Q: What does DFT-r2SCAN give for Ga2Rh4FeSc (P4/mmm)?
A: The average QTAIM charge of Sc is 1.57 e, the average QTAIM charge of Fe is 0.73 e, the average QTAIM charge of Rh is -0.79 e and the average QTAIM charge of Ga is 0.44 e.

Q: What does DFT-r2SCAN give for Ni4Ge3As9 (Cm)?
A: The average QTAIM charge of Ni is -0.02 e, the average QTAIM charge of Ge is 0.18 e and the average QTAIM charge of As is -0.05 e.

Q: What does r2SCAN+rVV10 give for CrMn3S8 (R-3m)?
A: The average QTAIM charge of Mn is 1.31 e, the average QTAIM charge of Cr is 1.37 e and the average QTAIM charge of S is -0.66 e.

Q: What does DFT-r2SCAN give for Pb2Mg2Rb3Cs (Pm)?
A: The average QTAIM charge of Cs is 0.63 e, the average QTAIM charge of Rb is 0.69 e, the average QTAIM charge of Mg is 0.98 e and the average QTAIM charge of Pb is -2.33 e.

Q: What does DFT-r2SCAN give for SnGa2Au4 (Cmmm)?
A: The average QTAIM charge of Au is -0.54 e, the average QTAIM charge of Ga is 0.71 e and the average QTAIM charge of Sn is 0.75 e.

Task: estimate the DFT-r2SCAN result for Au2PdSr4 (Cm).
Answer: average QTAIM charge of Sr 1.23 e, average QTAIM charge of Pd -1.71 e and average QTAIM charge of Au -1.60 e

Q: What does DFT-r2SCAN give for Fe3Tm2Si5 (P4/mnc)?
A: The average QTAIM charge of Tm is 1.55 e, the average QTAIM charge of Fe is -0.45 e and the average QTAIM charge of Si is -0.35 e.

Q: What does DFT-r2SCAN give for Y2GeTaN5 (Cmc21)?
A: The average QTAIM charge of Y is 2.04 e, the average QTAIM charge of Ge is 2.02 e, the average QTAIM charge of Ta is 2.56 e and the average QTAIM charge of N is -1.73 e.

Q: What does DFT-r2SCAN give for CuPd4BaSb2 (R-3m)?
A: The average QTAIM charge of Ba is 1.28 e, the average QTAIM charge of Pd is -0.49 e, the average QTAIM charge of Cu is 0.28 e and the average QTAIM charge of Sb is 0.20 e.

Task: estimate the DFT-r2SCAN result for TaBaS3 (Pm-3m).
Answer: average QTAIM charge of Ba 1.55 e, average QTAIM charge of Ta 2.04 e and average QTAIM charge of S -1.20 e

Q: What does r2SCAN+U give for MoNpCdO6 (P42nm)?
A: The average QTAIM charge of Cd is 1.40 e, the average QTAIM charge of Np is 2.83 e, the average QTAIM charge of Mo is 2.45 e and the average QTAIM charge of O is -1.11 e.

Q: What does r2SCAN+rVV10 give for Magnus's green salt (PtN2H6Cl2)?
A: The average QTAIM charge of Pt is 0.66 e, the average QTAIM charge of N is -1.06 e, the average QTAIM charge of H is 0.43 e and the average QTAIM charge of Cl is -0.57 e.

Q: What does DFT-r2SCAN give for AgAl3B4O12 (R32)?
A: The average QTAIM charge of Ag is 1.13 e, the average QTAIM charge of Al is 2.61 e, the average QTAIM charge of B is 2.44 e and the average QTAIM charge of O is -1.56 e.

Q: What does DFT-r2SCAN give for Ga2(TeO3)3·3H2O (R3c)?
A: The average QTAIM charge of Ga is 2.06 e, the average QTAIM charge of H is 0.64 e, the average QTAIM charge of Te is 2.37 e and the average QTAIM charge of O is -1.26 e.

Task: estimate the DFT-r2SCAN result for Ti3AgBa4O12 (Im-3m).
Answer: average QTAIM charge of Ag 1.35 e, average QTAIM charge of Ba 1.59 e, average QTAIM charge of Ti 2.30 e and average QTAIM charge of O -1.22 e

Q: What does DFT-r2SCAN give for SnAlAg2S4 (I-4)?
A: The average QTAIM charge of Ag is 0.44 e, the average QTAIM charge of Al is 2.33 e, the average QTAIM charge of Sn is 1.27 e and the average QTAIM charge of S is -1.12 e.